A Zn atom (bonded to 4 O at 1.98 to 2.07 Å) in non-crystalline In-Zn oxide of metal composition In:Zn = 1:5 (defect-free, quenched sample 5) was studied in r2SCAN meta-GGA (remark: such values missed their lab check; a learned potential made the glass), where its C_Q (e²qQ/h) of ⁶⁷Zn equals 19.8 MHz and its quadrupolar asymmetry equals 0.62. Within LAK on r2SCAN geometries, an O atom (bonded to 1 In, 1 Ga and 2 Zn; 3.60 Å from the defect) at an O vacancy holding one H (charge -1; as H on metal; the missing O was bonded to 2 In and 1 Ga; nearest metals Ga at 1.6 Å, In at 1.6 Å, In at 2.8 Å, Ga at 3.2 Å and Zn at 3.5 Å) in amorphous phase of In-Ga-Zn-O with 2:1:2 cation stoichiometry (remark: such values missed their lab check; a learned potential made the glass; it may ionize in a larger cell; metals trap two of the electrons, and in HSE06 such forms are almost never as stable as charge +1; the sign means little, as η is near 1) is found to have a nuclear quadrupole coupling constant C_Q of ¹⁷O of -1.72 MHz. a Ge dangling bond bonded to two Si atoms and one Ge atom near the interface between SiO₂ and fully relaxed Si₀.₅Ge₀.₅(001) (0.9 Å into the Si0.5Ge0.5 from interface 1, total charge 0, reaction: Ge• + H2S → Ge-SH + H) was studied in r2SCAN meta-GGA (remark: one path at one site in one model; the released atom ends up bonded, not free; not checked against measurements), where its formation energy of the initial state from the neutral dangling bond and gas-phase H₂S equals 0.28 eV and its final-state energy relative to the isolated neutral dangling bond and gas-phase H₂S equals 0.58 eV. A defect pair of an O vacancy and Sc replacing Hf in HZO [Pc, #7] (polar orthorhombic phase, Hf and Zr in alternate (001) planes, charge 0, spin 1/2, on the O site with 2 Hf and 1 Zr at a mean 2.11 Å, about C1 symmetry, nucleus: Zr with 7 O at 2.04 to 2.28 Å, 3.54 Å from the atom with the most spin) was studied in DD-PBE0 on HSE06 geometries, where its ⁹¹Zr quadrupole coupling constant C_Q equals 23.0 MHz and its site spin magnetisation (Voronoi-cell integration) equals 0.006 electrons. Within rev-vdW-DF2, cleavage of CH₃NC* into CH₂NC* + H* on a δ-Ni₂Si(100) slab (cell axes b < a < c) terminated by Ni and pre-covered by 15.3 Si per nm² (1.05 nm² cell) (remark: not checked against measurements) is found to have a reaction energy for separately adsorbed reactants and products of 0.08 eV. An O atom (neighbours Ga at 1.84 Å (which has 4 O), Ga at 1.87 Å (4 O), Ga at 1.97 Å (5 O); 3.14 Å from the defect) at an O vacancy (charge +2; the missing O was bonded to 3 Ga; nearest metals Ga at 1.5 Å, Ga at 2.0 Å, Ga at 2.8 Å, Ga at 3.0 Å and Ga at 3.4 Å) in amorphous Ga-Zn oxide (Ga:Zn = 5:1) was studied in HSE06 ΔSCF on r2SCAN geometries (remark: not checked against measurements; a learned potential made the glass; without the cell's charged background, about 0.2 eV higher per unit of positive charge), where its E_B(O 1s) − ⟨E_B(O 1s, defect-free film)⟩ equals -0.11 eV. gaseous BH(iPr)2 (name: diisopropylborane) was studied in ωB97M-V//ωB97X-D3(BJ), where its IE_v equals 9.94 eV and its IP_ad equals 9.04 eV. Within r2SCAN+rVV10, the reaction Si-H + CH3OH → Si-OCH3 + H2 of one molecule with one Si-H bond in a-SiC:H with 42 at.% H (modeled as Si₄₀C₄₄H₆₀) (at one 1.49 Å bond picked for a low transition state, with the attacked Si bonded to 1 H and 3 C, and the leaving H to 1 Si) (remark: barely checked against measurements; the glass is a bond-switching model; probably about 0.2 eV too low, to judge by coupled cluster on molecules) is found to have a transition state energy E_TS (referenced to the free gas and pristine glass) of 1.08 eV and an activation energy relative to the molecule's lowest-energy state next to the bond of 1.52 eV.